* LaSrNaBr₆ (space group P3, no. 143): GW (G₀W₀@r2SCAN) computed band gap 6.5 eV